Computed values

Crystal	Symmetry	Case	Theory	Remark	Isotropic ¹⁷O hyperfine coupling a [MHz]	Axial ¹⁷O hyperfine coupling b (A∥ = a + 2b) [MHz]
monoclinic HfO2	P2_1/c, #14	osmium atom occupying a hafnium lattice site, charge 0, spin 1, about C1 symmetry, nucleus: O with 1 Os at 1.94 Å and 2 Hf at 2.06 to 2.17 Å, 1.94 Å from the atom with the most spin	r2SCAN on HSE06 geometries	in a test radical the isotropic part was over 25% off the all-electron value	-8.69	-5.09